Computed values

## NaAuSe in P63/mmc
DFT (PBEsol) results
bulk modulus K: 42 GPa

## Cs2Tl3I2Br3 in C2/m
DFT-LDA results
E_form: -1.44 eV/atom

## Au3Sb in Pm-3m
PET-OMat-S (machine-learned potential) results
bulk modulus K: 103 GPa

## Mo2RhS2Se4 in P3m1
rVV10 results
E_form: -0.43 eV/atom

## Cu2Ga3Sn in Cmmm
PET-OMAD-S (machine-learned potential) results
average volume per atom: 16.5 Å^3/atom

## Ga3AlBSb5 in R3m
r2SCAN+SOC results
density of electronic states g(E) within roughly 0.2 eV on either side of the Fermi level: 0.020 states/eV per atom

## MnPd4Cu in P-1
DFT (r2SCAN) results
density of electronic states g(E) within roughly 0.4 eV on either side of the Fermi level: 0.683 states/eV per atom
largest local spin magnetic moment μ_spin: 4.222 μ_B

## MoIrCo6 in P4/mmm
DFT (PBEsol) results
remark: doubtful
E_MCA (positive: easy axis, negative: easy plane): 0.295 meV per atom
magnetocrystalline anisotropy energy per unit volume (positive values favor an easy axis): 4.232 MJ/m³